{"compound": "surface reaction CNH2* → CNH* + H* on aluminum-terminated D023-ZrAl3(110)", "method": "harmonic transition-state theory on RPBE//rev-vdW-DF2", "log10 of the rate constant of the forward reaction in s⁻¹ at 200 °C": -0.2, "log10 of the rate constant of the forward reaction in s⁻¹ at 300 °C": 2.1, "log10 of the rate constant of the forward reaction in s⁻¹ at 400 °C": 3.6, "log10 of the reverse reaction rate per site in s⁻¹ at unit coverages and 300 °C": 5.1}
{"compound": "hydroxylated α-Al2O3(0001) with 15.3 bridging OH per nm²", "system": "reaction O-AlMeCl* + N2O → O-AlCl(OMe)* + N2 (oxidant's insertion; following O-H* + AlMe2Cl → O-AlMeCl* + CH4; the grafted Al is bonded to one O and two OH of the surface), 1.37 nm² surface cell", "method": "r2SCAN+rVV10", "remark": "not checked against measurements", "initial-state adsorption energy ΔE_ads (negative if energetically favourable) [eV]": -0.38, "E(separated products) − E(separated reactants) [eV]": -3.48, "energy of the adsorbed products relative to the separated reactants, prior to desorption [eV]": -3.66, "desorption energy of the gaseous byproduct [eV]": 0.18}
{"compound": "reaction N2O* → N2* + O* on Ru(0001) precovered with 0.6 p-cymene per nm²", "system": "1.59 nm² cell, cymene: p-cymene", "method": "harmonic transition-state theory on optB88-vdW//rev-vdW-DF2", "remark": "the same calculation in rev-vdW-DF2 missed its lab check on clean surfaces' barriers", "log10 of the rate constant of the forward reaction in s⁻¹ at 200 °C": 11.7, "log10 of the rate constant of the forward reaction in s⁻¹ at 300 °C": 11.9, "log10 of the rate constant of the forward reaction in s⁻¹ at 400 °C": 12.0, "log10 of the reverse reaction rate per site in s⁻¹ at unit coverages and 300 °C": -14.6}
{"compound": "non-crystalline InGaZnO4 formed by cooling at 3 kelvin per picosecond", "system": "O atom (bonded to 1 In and 2 Ga; 3.66 Å from the defect) at an O vacancy (charge +2; the missing O was bonded to 2 In and 2 Zn; nearest metals Zn at 2.1 Å, In at 2.2 Å, In at 2.3 Å, Zn at 2.5 Å and Ga at 2.7 Å)", "method": "HSE06 on r2SCAN geometries", "remark": "such values missed their lab check; a learned potential made the glass; includes a lasting rearrangement of the glass", "¹⁷O quadrupole coupling C_Q (eQV_zz/h) [MHz]": 5.44}
{"compound": "hafnium zirconium oxide HfZrO4", "space_group": "P21, no. 4", "system": "platinum-for-hafnium substitution, atomically ordered alloy", "method": "DD-RSH-CAM", "remark": "spin-orbit coupling matters here, and is left out; less sure for a partly filled d or f shell", "(+1/0) defect level above the top of the valence band [eV]": 1.79, "(+1/0) defect level below the bottom of the conduction band [eV]": 4.93, "(0/-1) defect level above the top of the valence band [eV]": 3.40, "(0/-1) defect level below the bottom of the conduction band [eV]": 3.32, "(-1/-2) defect level above the top of the valence band [eV]": 3.67, "(-1/-2) defect level below the bottom of the conduction band [eV]": 3.06}
{"compound": "Al(N(CH3)2)2(iPr-amd) adsorbed on Al-terminated NiAl(100)", "system": "iPr-amd: N,N'-diisopropylacetamidinate", "method": "r2SCAN+rVV10//rev-vdW-DF2", "remark": "the same calculation in rev-vdW-DF2 missed its lab check", "energy of adsorption (negative = exothermic) [eV]": -3.28, "formation energy referenced to solid Al and gas-phase CH4, NH3 and H2 [eV]": 6.86}
{"compound": "an extra Ge atom in amorphous Zr2Al2O7", "system": "charge +1, Fermi level at mid-gap, mean over cells' lowest sites", "method": "HSE06 on r2SCAN geometries", "remark": "not checked against measurements; a learned potential made the glass; charge or spin leaves the guest in some cells", "solution energy relative to a free Ge atom [eV]": -1.50}
{"compound": "Hf on Si's site near the interface of HfO2 on Si(001)", "system": "1.3 Å into the Si from interface 2, the lower (001) face of Si against HfO2, at a site bonded to 4 Si", "method": "DFT-HSE06", "remark": "one site in one model; one charge is only metastable; includes a wider rearrangement of the stack", "ε(0/-1) − E_VBM, Si [eV]": 1.16, "trap depth below the Si conduction band, 0/-1 transition [eV]": -0.03, "defect level (0/-1) above EV of a-HfO2 [eV]": 4.01, "energy from the 0/-1 transition level up to the amorphous HfO2 CBM [eV]": 1.54}
{"compound": "amorphous In-Ga-Zn oxide (In:Ga:Zn = 1:3:6)", "system": "O atom (of a hydroxyl; neighbours Ga at 1.92 Å (which has 4 O), Zn at 1.98 Å (4 O); H at 0.980 Å; 0.98 Å from the defect) at interstitial H (charge -1; as a hydroxyl; nearest metals Zn at 2.4 Å, Ga at 2.4 Å, Ga at 2.6 Å, Ga at 2.8 Å and Zn at 3.1 Å)", "method": "r2SCAN ΔSCF", "remark": "a learned potential made the glass; metals trap two of the electrons, and in HSE06 such forms are almost never as stable as charge +1; without the cell's charged background, about 0.2 eV higher per unit of positive charge", "core-electron binding energy shift ΔCEBE of O 1s from the O mean in the defect-free film [eV]": 1.48}
{"compound": "monoclinic Ga2O3", "system": "vacancy on the gallium sublattice next to a magnesium-for-gallium substitution, Ga sites with 4 O ligands, mean bond length 1.84 Å, and 6 O ligands, mean bond length 2.00 Å, net spin moment 2 μB when the charge is -2 and 1 μB when it is -3, metastable geometry at charge -2", "method": "DFT-r2SCAN", "remark": "the pair isn't bound at some charges; an unsure charge correction; the host also self-traps holes; its two charges lie on unlike sites; from an extrapolated curve; such barriers missed their lab check, and real ones can be far lower", "classical hole-capture energy barrier from the crossing of the configuration-coordinate curves, initial charge -3 [eV]": 0.18}
{"compound": "amorphous indium gallium zinc oxide with an atomic ratio of In:Ga:Zn = 10:1:1", "system": "In atom (bonded to 5 O; to 6 O without the defect; 2.00 Å from the defect) at an O vacancy (charge +2; the missing O was bonded to 3 In and 1 Zn; nearest metals In at 2.0 Å, Zn at 2.2 Å, In at 2.2 Å, In at 2.9 Å and Zn at 3.1 Å)", "method": "DFT-r2SCAN", "remark": "not checked against measurements; a learned potential made the glass; includes a lasting rearrangement of the glass; without the cell's charged background, about 0.2 eV higher per unit of positive charge; with the core hole its sign may differ", "initial-state In 1s core-level binding energy shift relative to the In average in the defect-free film [eV]": 0.51, "In 1s BE shift (initial state only, same atom, defective minus pristine) [eV]": 0.33}
{"compound": "a 5-atom Ag cluster on Mo(110), with half a layer of O in threefold hollows (2×1)", "system": "lowest flat-lying form", "method": "r2SCAN+rVV10", "remark": "the flat form isn't level", "shortest Ag-Ag distance in the cluster [Å]": 2.74, "shortest bond length to surface O [Å]": 2.42, "overall charge state of the cluster from Bader charge analysis [e]": 0.01, "Hirshfeld net spin population N↑ − N↓ of the cluster [μB]": 0.0, "metal–support adhesion energy of the whole cluster, with the free cluster held in its adsorbed shape (positive if bound) [eV]": 6.63}